Computed values

| compound | symmetry | method | calculated energy band gap [eV] |
|---|---|---|---|
| Pt$_3$SSe$_2$Te$_3$ | P3m1 | HSE06 hybrid DFT | 0.00 |